- orthorhombic NaTaO3 (sodium tantalate) (Pnma), (021) surface: r2SCAN meta-GGA (remark: perhaps lowered by a distortion) E_surf 0.47 J/m2
- rhombohedral SrAl2As2O7 (0001) surface (R32): r2SCAN meta-GGA E_surf 0.80 J/m2
- orthorhombic ScNiSi (101) surface (Pnma), spin-restricted: r2SCAN meta-GGA E_surf 1.51 J/m2
- monoclinic Y2RhZn (100) surface (P2_1/m): r2SCAN meta-GGA E_surf 0.96 J/m2